First-principles data

Crystal  Space group  System  Theory  Remark  Result
Si$_{32}$P$_4$O$_{74}$ supercell representing PSG with Si/P = 8  -  reaction P=O + NH3 → P(NH2)-OH of one molecule with one P=O bond, representative site with d(P=O) = 1.46 Å, nearest-neighbour O at 1.46, 1.55, 1.57 and 1.57 Å from the attacked P, =O atom bound to 1 P  r²SCAN+rVV10  this method missed its lab check on reaction energies; the glass is a bond-switching model  energy of the product minus that of the free molecule plus the empty glass 0.49 eV
monoclinic (P21/c) ZrO2 with K on 6.25% of the cation sites and compensating vacancies on 4.69% of the O sites  -  stress-free, one quasi-random Zr30K2O61 cell  r²SCAN+rVV10  not checked against measurements  shortest edge length of the pseudo-cubic unit cell 5.116 Å; intermediate edge length of the pseudocubic cell 5.250 Å; longest pseudocubic axis 5.326 Å
beta-Si$_3$N$_4$  -  complex of substitutional Ge on the Si site and a N-site vacancy, N site with 3 Si ligands, mean bond length 1.73 Å, net spin moment 1 μB when the charge is 0 and 0 μB when it is -1, metastable geometry at charge -1  r²SCAN  such values missed their lab check  emission linewidth at 0 K for electron capture by the 0 charge state 0.55 eV; full width at half maximum of the emission band at 0 K for hole capture at charge -1 0.54 eV
amorphous SiO2 with 4.1 OH per nm², carrying the product of O-H* + MoCp2H2 → O-MoH(C5H5)2* + H2  -  reaction MoH(C5H5)2* + H2 → MoH2(C5H5)2* + H* (with that H on an atom that held the fragment), 1.45 nm² cell  ωB97M-V//r²SCAN+rVV10  not checked against measurements; an approximate top, which may be no true saddle; one patch of a glass that a learned potential made; the precursor's own reaction is doubtful; the slab has a lower form  surface reaction barrier starting from the adsorbed state 1.26 eV; ΔE‡ relative to the separated reactants 1.12 eV
isolated Tc⁰–Pd⁰ atom pair  -  lowest-energy state found, classical scattering from the repulsive branch, as a function of c.m. collision energy  scalar-relativistic Hartree-Fock  not checked against measurements  transport cross section at 100 eV 4.68 Å²; transport cross section at 300 eV 3.06 Å²; transport cross section at 1000 eV 1.80 Å²; transport cross section at 3000 eV 0.982 Å²
HfZrO4  Pc  Co on Hf's site, net spin 2 μB at charge +1 and 3 μB at charge 0, in a metastable form at charge 0  r²SCAN  the same atoms are lower as another defect; a lower electronic state was found; from an extrapolated curve; such values missed their lab check  E$_{rel}$ (q = +1, from the q = 0 geometry) 0.93 eV; S$_{HR}$ in charge state +1, from the geometry of charge state 0 24
Ru(0001) (clean surface)  -  reaction Ru(EtCp)(NC4H4) → Ru(EtCp)* + NC4H4* (Ru(EtCp)(NC4H4) = (ethylcyclopentadienyl)(pyrrolyl)ruthenium) at a full inhibitor layer of acetylacetone (enol) (bound by Hacac → C5H7O2* + ½ H2; 2.5 per nm²), less one molecule per cell,, cell footprint 1.57 nm², gas pressure set to 10 Pa  transition-state theory on r²SCAN+rVV10  not checked against measurements; the inhibitors move aside, over an unknown barrier; with estimated vibrations  Arrhenius E$_a$ of the reaction from the adsorbed state at 250 °C 0.62 eV; log10 of the prefactor of the reaction from the adsorbed state in s⁻¹ at 250 °C 13.1; lg(k/s⁻¹) for the reaction starting from the adsorbed state, 250 °C 7.1; log10 of the back-reaction rate constant in s⁻¹ at 250 °C 7.3; log10 of the one-way (forward) rate per site in s⁻¹ at 250 °C, with no reverse reaction 4.2
am-InGaZnO$_4$  -  O atom (neighbours Ga at 1.86 Å (which has 4 O), Ga at 1.90 Å (4 O), Ga at 2.00 Å (5 O)), quenched sample no. 4, free of defects, convolved with a 1 eV broadening function, energies calibrated on the observed peak of ZnO  r²SCAN with half a core hole  such values missed their lab check; a learned potential made the glass  rising-edge energy at 0.25 Mb in the O K-edge absorption spectrum 532.81 eV; center of mass of the O K-edge XAS spectrum between 528 and 548 eV 539.31 eV; location of the 1st of 2 maxima in the O K-edge absorption cross-section 535.3 eV; absorption peak position E$_{peak}$ at the O K edge (peak 2 of 2) 537.6 eV
(0001)-cut slab of B4 (wurtzite, P63mc) AlN with 3 cationic layers and vacuum on both sides  -  cell: 2×2, cell area: 33 Å², adsorbates per cell: 3 × (F⁻ on positive face + H⁺ on negative face)  HSE06 on r²SCAN+rVV10 geometries  not checked against measurements; rough, as the bare film leaves this phase  E(products) − E(reactants) per pair of charges put on the faces when the bare slab takes up HF -2.557 eV
SiCO glass without hydrogen (carbon content 9 at.%, represented by Si$_{42}$C$_{10}$O$_{64}$)  -  reaction Si-C + NH3 → Si-NH2 + H-C of one molecule with one Si-C bond, at one 1.96 Å bond picked for a low product, with the attacked Si bonded to 3 O and 1 C, and the leaving C to 4 Si at angles of 105°, 106° and 127° to the bond, at the transition state  r²SCAN+rVV10  the glass is a bond-switching model; the highest of 3 saddles; a higher saddle may lie on the way  net atomic charge on the attacked Si (Bader) 3.22 e; AIM charge on the departing carbon atom -2.57 e; Bader charge on the N atom of the molecule -1.56 e; AIM charge on the hydrogen atom being transferred 0.46 e
Si–H bond breaking by F⁻ attack on SiH$_2$(GeH$_3$)-H in water (cluster model for SiGe)  -  3 additional explicit water molecules, 1 M etchant, associative mechanism  ωB97M-V/C-PCM//B3LYP-D4  this method missed its lab check; the change with temperature is unreliable  log10 of the Eyring rate constant per bond (s⁻¹) at 80 °C and 1 M etchant -5.2
NbAs  I4$_1$md  unsupported 0.59-nm-thick nanosheet with (001) faces, made, thickness: 4 atomic layers, termination: asymmetric (Nb on top), top-side adsorbate: ordered O at 8.3 atoms/nm², temperature: 300 K, transport axis: in-plane <100> with the lower conductance  RPBE on rescaled r²SCAN geometries  not checked against measurements  width-normalised Sharvin conductance G$_{Sh}$/W 2.88 G₀/nm; Sharvin conductance per unit area 0.376 ×10¹⁵ S/m²; per-area ballistic conductance ratio (G/A)/(G/A)_bulk 7.03; electrical conductivity normalized to the bulk value for the same constant relaxation time 5.74; ballistic conductance normalised by that of the bare film for the same transport direction 1.04